First-principles data

r2SCAN meta-GGA run on Pt2AgAu (R-3m) finished: DOS(EF) = 0.42 per eV per atom
r2SCAN meta-GGA run on Co16Ni13 (I-43m) finished: DOS(EF) = 0.79 per eV per atom
r2SCAN meta-GGA run on LaNi3P2 (C2/m) finished: DOS(EF) = 0.75 per eV per atom
r2SCAN meta-GGA run on Y5Ir2In4 (Pbam) finished: DOS(EF) = 0.53 per eV per atom